Calculated properties

Formula, Space group, measured, Theory, Remark, Enthalpy of formation [eV/atom]
Sc₄C₃, I-43d, -, LDA, doubtful: it includes the strain energy of another functional's geometry, -0.56
MgV2S6, C2/m, -, r²SCAN, -, -0.87
LiTaPtZn, F-43m, -, rSCAN, -, -0.46
Hf₅S, C2/m, -, r²SCAN, -, -0.30
MnCr2Se4, P-1, -, r²SCAN, doubtful, -0.88
SrSnO₃, Cmcm, -, MACE-MPA-0 (machine-learned potential), -, -2.32
CdB₂TiO₆, R-3, -, SevenNet-0 (machine-learned potential), -, -2.40
TiGe, P2₁3, -, r²SCAN, -, -0.47
In₄Al₂As₃Sb₃, P3m1, -, r²SCAN+SOC, -, -0.30
MgSiAs₂, Pna2₁, -, r²SCAN+D3(BJ), -, -0.41
GaVO₄, Cmcm, -, LDA, doubtful: it includes the strain energy of another functional's geometry, -2.42
SnSi9, R3m, -, rev-vdW-DF2, doubtful: it includes the strain energy of another functional's geometry, 0.07
ZnInGaS4, I-4, -, HSE, -, -0.79
TiNbCo₄Al₂, Pmm2, -, LAK, doubtful: it includes the strain energy of another functional's geometry, 0.01
BaPbWO₆, P312, -, HSE, -, -1.92
GaGeSb, P-3m1, -, GGA-PBEsol, -, -0.01
ordered In₀.₈Ga₀.₂P, R3m, -, PET-MAD-S 1.6 (machine-learned potential), -, -0.38
ordered Mg₀.₅Cd₀.₅O, I-42d, -, LDA, -, -2.08
NbMo₂Cu, P4/mmm, -, HSE, -, 0.21
Ag₂Cu₃Al₂, C2/m, -, r²SCAN+rVV10, -, -0.10
SnHg₂ZnTe₄, P3m1, -, LDA, -, -0.11
Sc₂HfN₂, Immm, -, mBEEF, -, -1.59
Ga2In2AlN5, R-3m, -, WC, doubtful: it includes the strain energy of another functional's geometry, -0.37
ZnTiO3, P-1, "ZnTiO3 (R-3): formation enthalpy -309.1 kcal/mol, or -2.681 eV/atom (298 K)", r²SCAN, -, -2.53